Simulation summary

Task: estimate the HSE06+SOC result for holes in the valence band of Sr₂BaTe₃ (P3̄m1).
Answer: peak relaxation-time-normalized power factor at 900 K 26 ×10¹⁰ W/(m K² s)

Q: What does HSE06+SOC give for holes in the valence band of AlGaBaS₄ (P4/nbm)?
A: The peak relaxation-time-normalized power factor at room temperature is 13 ×10¹⁰ W/(m K² s), the peak relaxation-time-normalized power factor at 600 K is 25 ×10¹⁰ W/(m K² s) and the peak relaxation-time-normalized power factor at 900 K is 33 ×10¹⁰ W/(m K² s).

Task: estimate the r²SCAN+SOC result for holes in the valence band of BaGe₄O₉ (barium tetragermanate) (P321).
Answer: peak relaxation-time-normalized power factor at 900 K 17 ×10¹⁰ W/(m K² s)

Q: What does r²SCAN+SOC give for electron transport in SnGeS₃ (P2₁/c)?
A: The max. power factor/τ (Seebeck magnitude ≥ 100 μV/K, T = 300 K) is 12 ×10¹⁰ W/(m K² s).

Task: estimate the r²SCAN+SOC result for holes in the valence band of Al₅C₃N (P6₃mc) (remark: The undoped crystal's own electrons and holes change the coefficient by 10 μV/K or more up to 10¹⁸ per cm³ at 900 K, and the second set's often at heavier doping and lower temperature too. Those values hang on the gap, and on giving electrons and holes the same relaxation time. r2SCAN usually makes a gap too narrow. HSE06 gives these bands a gap of 1.62 eV).
Answer: peak relaxation-time-normalized power factor at room temperature 13 ×10¹⁰ W/(m K² s), peak relaxation-time-normalized power factor at 600 K 27 ×10¹⁰ W/(m K² s) and peak relaxation-time-normalized power factor at 900 K 40 ×10¹⁰ W/(m K² s)

Q: What does HSE06+SOC give for holes in CuHg2BSe4 (I-4)?
A: The peak relaxation-time-normalized power factor at room temperature is 10 ×10¹⁰ W/(m K² s), the peak relaxation-time-normalized power factor at 600 K is 35 ×10¹⁰ W/(m K² s) and the peak relaxation-time-normalized power factor at 900 K is 58 ×10¹⁰ W/(m K² s).

Q: What does HSE06+SOC give for holes in the valence band of K₅Te₃ (I4/m) (remark: The holes are so heavy that they may hop rather than move in bands, which the calculation assumes)?
A: The peak relaxation-time-normalized power factor at 900 K is 7.0 ×10¹⁰ W/(m K² s).

Q: What does r²SCAN+SOC give for holes in the valence band of Hg₃Cs₂Ge₂S₈ (P1̄)?
A: The peak relaxation-time-normalized power factor at 900 K is 19 ×10¹⁰ W/(m K² s).

Q: What does HSE06+SOC give for electrons in Au3NbTe4 (P-43m)?
A: The peak relaxation-time-normalized power factor at room temperature is 35 ×10¹⁰ W/(m K² s), the peak relaxation-time-normalized power factor at 600 K is 44 ×10¹⁰ W/(m K² s) and the peak relaxation-time-normalized power factor at 900 K is 47 ×10¹⁰ W/(m K² s).

Task: estimate the r²SCAN+SOC result for electrons in Lu2WO6 (P2/c) (remark: The electrons are so heavy that they may hop rather than move in bands, which the calculation assumes).
Answer: peak relaxation-time-normalized power factor at 900 K 9.9 ×10¹⁰ W/(m K² s)

Task: estimate the r²SCAN+SOC result for holes in the valence band of C₄H₉NaO₇ (P1̄) (remark: The holes are so heavy that they may hop rather than move in bands, which the calculation assumes).
Answer: peak relaxation-time-normalized power factor at 600 K 1.8 ×10¹⁰ W/(m K² s) and peak relaxation-time-normalized power factor at 900 K 2.4 ×10¹⁰ W/(m K² s)

Q: What does HSE06+SOC give for holes in the valence band of Ga₂Ba₃N₄ (Pnna)?
A: The peak relaxation-time-normalized power factor at room temperature is 10 ×10¹⁰ W/(m K² s), the peak relaxation-time-normalized power factor at 600 K is 16 ×10¹⁰ W/(m K² s) and the peak relaxation-time-normalized power factor at 900 K is 18 ×10¹⁰ W/(m K² s).

Q: What does HSE06+SOC give for holes in the valence band of columbite-type zinc metavanadate?
A: The peak relaxation-time-normalized power factor at room temperature is 19 ×10¹⁰ W/(m K² s), the peak relaxation-time-normalized power factor at 600 K is 31 ×10¹⁰ W/(m K² s) and the peak relaxation-time-normalized power factor at 900 K is 34 ×10¹⁰ W/(m K² s).

Q: What does HSE06+SOC give for electron transport in WSe₂ (tungsten diselenide) (P6̄m2)?
A: The max. power factor/τ (Seebeck magnitude ≥ 100 μV/K, T = 300 K) is 15 ×10¹⁰ W/(m K² s).

Task: estimate the r²SCAN+SOC result for holes in the valence band of Mo₂WTe₆ (P3m1) (remark: The undoped crystal's own electrons and holes change the coefficient by 10 μV/K or more up to 10¹⁸ per cm³ at 600 K and up to 10¹⁹ at 900 K, and the second set's often at heavier doping and lower temperature too. Those values hang on the gap, and on giving electrons and holes the same relaxation time. r2SCAN usually makes a gap too narrow. HSE06 gives these bands a gap of 0.87 eV).
Answer: max. power factor/τ (Seebeck magnitude ≥ 100 μV/K, T = 300 K) 2.3 ×10¹⁰ W/(m K² s) and max. power factor/τ (Seebeck magnitude ≥ 100 μV/K, T = 600 K) 4.6 ×10¹⁰ W/(m K² s)

Task: estimate the HSE06+SOC result for holes in Lu2Sn2O7 (Fd-3m).
Answer: peak relaxation-time-normalized power factor at room temperature 20 ×10¹⁰ W/(m K² s), peak relaxation-time-normalized power factor at 600 K 40 ×10¹⁰ W/(m K² s) and peak relaxation-time-normalized power factor at 900 K 50 ×10¹⁰ W/(m K² s)

Q: What does r²SCAN+SOC give for electron transport in ordered Ba₀.₇₅Sr₀.₂₅MoO₄ (P1)?
A: The peak relaxation-time-normalized power factor at 600 K is 8.3 ×10¹⁰ W/(m K² s) and the peak relaxation-time-normalized power factor at 900 K is 9.8 ×10¹⁰ W/(m K² s).

Task: estimate the HSE06+SOC result for electrons in CsNaSe (P4/nmm).
Answer: peak relaxation-time-normalized power factor at 600 K 8.5 ×10¹⁰ W/(m K² s) and peak relaxation-time-normalized power factor at 900 K 18 ×10¹⁰ W/(m K² s)

Q: What does HSE06+SOC give for electron transport in TiBa₂S₄ (Pnma)?
A: The peak relaxation-time-normalized power factor at 900 K is 15 ×10¹⁰ W/(m K² s).

Task: estimate the r²SCAN+SOC result for electron transport in PaCl₅ (protactinium pentachloride) (C2/c) (remark: The electrons are so heavy that they may hop rather than move in bands, which the calculation assumes).
Answer: peak relaxation-time-normalized power factor at room temperature 4.2 ×10¹⁰ W/(m K² s), peak relaxation-time-normalized power factor at 600 K 3.3 ×10¹⁰ W/(m K² s) and peak relaxation-time-normalized power factor at 900 K 2.6 ×10¹⁰ W/(m K² s)

Task: estimate the HSE06+SOC result for holes in the valence band of AlRuFeV (F4̄3m).
Answer: max. power factor/τ (Seebeck magnitude ≥ 100 μV/K, T = 300 K) 9.4 ×10¹⁰ W/(m K² s)

Task: estimate the r²SCAN+SOC result for holes in kappa-Ga2O3 (Pna21) (remark: The holes are so heavy that they may hop rather than move in bands, which the calculation assumes).
Answer: peak relaxation-time-normalized power factor at room temperature 7.8 ×10¹⁰ W/(m K² s), peak relaxation-time-normalized power factor at 600 K 8.6 ×10¹⁰ W/(m K² s) and peak relaxation-time-normalized power factor at 900 K 9.4 ×10¹⁰ W/(m K² s)

Task: estimate the HSE06+SOC result for holes in Ba3(BO3)P (P63/mmc).
Answer: peak relaxation-time-normalized power factor at 900 K 51 ×10¹⁰ W/(m K² s)

Q: What does HSE06+SOC give for holes in BaSrPdO3 (C2/m)?
A: The peak relaxation-time-normalized power factor at room temperature is 23 ×10¹⁰ W/(m K² s), the peak relaxation-time-normalized power factor at 600 K is 40 ×10¹⁰ W/(m K² s) and the peak relaxation-time-normalized power factor at 900 K is 50 ×10¹⁰ W/(m K² s).